Compound; Theory; Remark; Result
Zn₀.₄₃₇₅Cd₀.₅₆₂₅Se/Zn₀.₁₈₇₅Cd₀.₁₈₇₅Mg₀.₆₂₅S₀.₁₂₅Se₀.₈₇₅ heterojunction on a (001) InP substrate; HSE06 + spin-orbit coupling; -; "conduction-band edge of Zn₀.₁₈₇₅Cd₀.₁₈₇₅Mg₀.₆₂₅S₀.₁₂₅Se₀.₈₇₅ above that of Zn₀.₄₃₇₅Cd₀.₅₆₂₅Se 0.634 eV; valence-band edge of Zn₀.₄₃₇₅Cd₀.₅₆₂₅Se above that of Zn₀.₁₈₇₅Cd₀.₁₈₇₅Mg₀.₆₂₅S₀.₁₂₅Se₀.₈₇₅ 0.520 eV; calculated band gap Eg of Zn₀.₄₃₇₅Cd₀.₅₆₂₅Se 1.68 eV; calculated band gap Eg of Zn₀.₁₈₇₅Cd₀.₁₈₇₅Mg₀.₆₂₅S₀.₁₂₅Se₀.₈₇₅ 2.84 eV"
Hf(0001)/bixbyite-structured Sc₂O₃(110) stack; r2SCAN+rVV10; -; metal–substrate distance 1.18 Å
cubic Rh(111) covered by orthorhombic MoGe₂(001); r2SCAN+rVV10; -; "W_sep 4.26 J m-2; shortest distance across the interface 2.38 Å; contact potential across the interface -0.930 eV"
R-3m RbHoO2(0001) on P42/nmc HfO2(101); r2SCAN+rVV10 with HSE06 band edges; 4f levels left out; "valence-band edge of RbHoO₂ above that of HfO₂ 5.04 eV; conduction-band edge of RbHoO₂ above that of HfO₂ 3.80 eV"